Computed values

optB88-vdW//r²SCAN+rVV10 predicts that the reaction [C6H6N]* + InMe3 → Me* + [C6H6N]InMe2 (InMe3 = trimethylindium) at a full inhibitor layer of aniline (bound by aniline + OH* → C6H6N* + H2O; 4.2 per nm²), less one molecule per cell, on a-HfO2 (6.7 OH/nm²) (1.19 nm² cell) (remark: not checked against measurements; one patch of a glass that a learned potential made) has an energy of the separated products relative to the separated reactants of 1.14 eV.